With r2SCAN, we obtain for Zr2CTe (R3m) a formation energy of -1.0 eV/atom. Calculations on tetragonal AuPd6Mo (P4/mmm) with r2SCAN yield an elastic constant (C11) of 267 GPa, an elastic constant (C12) of 167 GPa, an elastic constant (C13) of 156 GPa, an elastic constant (C33) of 259 GPa, an elastic constant (C44) of 90.5 GPa and an elastic constant (C66) of 103 GPa. With r2SCAN shifted to the HSE06 gap, we obtain for monoclinic Zn3(PO4)2·H2O (P21/c) a refractive index at long wavelengths of 1.63, an electronic permittivity of 2.66, a refractive index at 589 nm of 1.64, a birefringence at long wavelengths of 0.014, a birefringence at 589 nm of 0.014 and a Abbe number of 71. Calculations on rhombohedral Y8CSe3S3 (R-3m) with r2SCAN yield an absorption of a small sphere in water (400 to 700 nm) of 34 μm²/μm³ and an absorption of a small sphere in water (700 to 1350 nm) of 8.1 μm²/μm³. Calculations on orthorhombic CuPt2Pd2 (Immm) with r2SCAN yield an elastic constant (C11) of 337 GPa, an elastic constant (C12) of 179 GPa, an elastic constant (C13) of 142 GPa, an elastic constant (C22) of 249 GPa, an elastic constant (C23) of 187 GPa and an elastic constant (C33) of 319 GPa. With r2SCAN, we obtain for rhombohedral Cr2AlMnSe6 (R3) a nearest neighbours (Al–Se) of 2.51 Å, a nearest neighbours (Cr–Se) of 2.52 Å and a nearest neighbours (Mn–Se) of 2.56 Å. With r2SCAN, we obtain for BaYIn (P4/nmm) a permittivity at 633 nm (ε1) of 3.2 and a permittivity at 633 nm (ε2) of 16. Calculations on maricite-type NiNaPO4 with r2SCAN+U yield a distance to the next valence band of its spin of 0.00 eV. With r2SCAN+rVV10, we obtain for monoclinic C8H16O6S4Sn (C2/c) an electrons per atom (filled shells, Sn 5s) of 0.9, a band centre from the valence band top (filled shells, Sn 5s) of -7.74 eV, an electrons per atom (filled shells, Sn 5p) of 1.3, a band centre from the valence band top (filled shells, Sn 5p) of -5.43 eV, an electrons per atom (filled shells, H 1s) of 0.6 and a band centre from the valence band top (filled shells, H 1s) of -5.38 eV. Calculations on monoclinic VTlCs2I6 (C2/m) with r2SCAN+U+rVV10 yield an electron mass (along a) of 4.7 m_e and an electron mass (along b) of 5.1 m_e. Calculations on CaPdPtAl5 (Imm2) with r2SCAN yield a formation energy of -0.8 eV/atom. Calculations on rhombohedral Al3Ag (R-3m) with r2SCAN yield a reflectance (450 nm) of 84 %, a reflectance (550 nm) of 78 %, a reflectance (633 nm) of 81 % and a reflectance (650 nm) of 82 %. Calculations on triclinic TcLa6Br10 (P-1) with r2SCAN+rVV10 yield an electron density of states mass of 4.0 m_e, an effective density of conduction states at 300 K of 2e+20 per cm³, a distance to the next conduction band of its spin of 0.07 eV, a hole mass of 28 m_e, a hole density of states mass of 10 m_e and an effective density of valence states at 300 K of 8.1e+20 per cm³. With r2SCAN, we obtain for tetragonal AgRhSrAs (P4/nmm) an electrons per atom (filled shells, As 4p) of 3.9 and a band centre from the Fermi level (filled shells, As 4p) of -4.18 eV. With r2SCAN+rVV10, we obtain for orthorhombic AgTl2Br3Cl (Amm2) a formation energy of -0.7 eV/atom. Calculations on rhombohedral Ir3CoNa4S8 (R-3m) with r2SCAN yield a mean Bader charge (Na) of 0.86 e, a mean Bader charge (Co) of 0.83 e, a mean Bader charge (Ir) of 0.58 e and a mean Bader charge (S) of -0.75 e. With r2SCAN, we obtain for tetragonal Au4RuY5 (P4/mmm) a reflectance (450 nm) of 35 %, a reflectance (550 nm) of 49 %, a reflectance (633 nm) of 50 % and a reflectance (650 nm) of 51 %. Calculations on monoclinic Mg5AgO6 (C2/m) with r2SCAN shifted to the HSE06 gap yield a refractive index at long wavelengths of 2.01, an electronic permittivity of 4.04, a refractive index at 589 nm of 2.59, a birefringence at long wavelengths of 0.381, a birefringence at 589 nm of 1.374 and an onset of direct absorption at 1 per μm of 2.17 eV. With r2SCAN+rVV10, we obtain for rhombohedral IrAg2RbCl6 (R-3) a nearest neighbours (Ir–Cl) of 2.35 Å, a nearest neighbours (Ag–Cl) of 2.68 Å and a nearest neighbours (Rb–Cl) of 3.26 Å. Calculations on monoclinic Pt8PdCo2 (C2/m) with r2SCAN yield a plasma frequency of 4.11 eV, a rms Fermi velocity of 3.19 ×10⁵ m/s, a resistivity times mean free path of 11.0 ×10⁻¹⁶ Ω m², a lowest plasma frequency of 3.74 eV, a highest plasma frequency of 4.29 eV and a resistivity times mean free path along best axis of 9.67 ×10⁻¹⁶ Ω m². Calculations on Fe4Ni3Pd (Pmma) with r2SCAN yield a field gradient Vzz (Pd) of 2.59 ×10²¹ V/m², a field gradient's asymmetry (Pd) of 0.13, a quadrupole coupling size (Pd) of 41.4 MHz and a highest NQR line (Pd) of 12.4 MHz. With r2SCAN+rVV10, we obtain for monoclinic TcLiBr6 (C2/m) a formation energy of -0.7 eV/atom. Calculations on monoclinic Pu3GaRb2O12 (C2/m) with r2SCAN yield a formation energy of -2.4 eV/atom. Calculations on Sr2HfTe4 (Pbam) with r2SCAN+rVV10 yield a quadrupole coupling size (Hf) of 1316 MHz and a highest NQR line (Hf) of 282 MHz.